r²SCAN gives Mn$_{2}$GeS$_{4}$ (space group #121) (on the lattice of Mn2GeSe4) (remark: doubtful: it relaxed to a cell whose proportions differ from the given one's by over 8%) a net magnetization of 0.00 μB per atom.
HSE gives CaTiZnGa (space group F-43m) (on the lattice of CaScZnGa) a net magnetization of 0.43 μB per atom.
mTASK predicts that MnAl$_{2}$Te$_{4}$ (space group #121) (+2.25% shear strain between [001] and [110]) has a net magnetization of 0.00 μB per atom.
TASK gives ScCo4Au (space group F-43m) a net magnetization of 1.07 μB per atom.
BEEF-vdW predicts that Ca2CoO3 (space group Immm) has a net magnetization of 0.22 μB per atom.
r²SCAN gives DyIrSi$_{3}$ (space group #107) a net magnetization of 0.93 μB per atom.
optB86b-vdW gives cobalt(II) telluride (space group #194) (on the lattice of CrTe) a net magnetization of 0.57 μB per atom.
r²SCAN gives CaIr$_{2}$O$_{6}$ (space group #162) (on the lattice of BaIr2O6) a net magnetization of 0.44 μB per atom.
LDA gives ScMnFe$_{3}$Co (space group #160) a net magnetization of 1.71 μB per atom.
LDA predicts that 1T-VS2 (space group P-3m1) has a net magnetization of 0.00 μB per atom.
MS2 gives TiCrSi$_{3}$C$_{5}$ (space group #156) a net magnetization of 0.20 μB per atom.
PBEsol+SOC gives NiGa$_{2}$Se$_{4}$ (space group #111) a net magnetization of 0.22 μB per atom.
HSE gives LaLuFe$_{2}$O$_{6}$ (space group #155) a net magnetization of 1.00 μB per atom.
rVV10 gives Co$_{5}$Pt (space group #65) a net magnetization of 1.41 μB per atom.
HISS gives Au2MnZrSe4 (space group Fmm2) a net magnetization of 0.00 μB per atom.
HSE06+D3(BJ) predicts that 1T-vanadium diselenide (space group #164) (+1.6% biaxial strain in the (0001) plane) has a net magnetization of 0.34 μB per atom.